Mn<sub>3</sub>GaC [R-3m], Si-on-Ga substitution, 1 in every 7 substituted by PET-OMat-S (machine-learned potential) => substitution energy -0.11 eV
Zr3GaN [Cmcm], H substituting for N, 1 in 6 by r²SCAN+D3(BJ) => substitution energy 4.03 eV
TaIr [Pmma], Mn substituting for Ir (site 1 of 2), 1 in 12 by optB86b-vdW (remark: doubtful: it includes the strain energy of another functional's geometry) => substitution energy 1.55 eV
delafossite PdCoO2 [R-3m], Na substituting for Pd, 1 in 7 by r2SCAN => substitution energy -0.56 eV
TiHf<sub>2</sub>C<sub>2</sub>N [P3m1], Se-on-C substitution (next to 3 Hf and 3 Ti), 1 in every 8 substituted by HSE06 => substitution energy 1.78 eV
Mg<sub>2</sub>Pt<sub>9</sub>Ag [P4/mmm], Au-on-Mg substitution, 1 in every 8 substituted by SevenNet-l3i5 (machine-learned potential) => substitution energy 2.66 eV
Co2FeSi [Fm-3m], Rh substituting for Si, 1 in 8 by SevenNet-0 (machine-learned potential) => substitution energy 1.29 eV
Zr<sub>3</sub>NbTe<sub>8</sub> [R-3m], Sb-on-Nb substitution, 1 in every 4 substituted by r2SCAN (remark: doubtful: it includes the strain energy of another functional's geometry) => substitution energy 1.36 eV